Task: estimate the PBEsol at r2SCAN's lattice result for boron replacing silicon complexed with copper in an interstitial position in α-quartz SiO2 (defect charge 0, C1 point symmetry).
Answer: ⟨d(B–O)⟩ over 2 O neighbors of the defect B 1.430 angstrom